First-principles data

r²SCAN run on Ni3GeN in Pm-3m, (110) surface, no spin (remark: perhaps lowered by a distortion) finished: surface energy = 0.72 J/m²
GGA-PBEsol run on TiMo7N12 in Cm, (13-4) surface finished: surface energy = 2.01 J/m²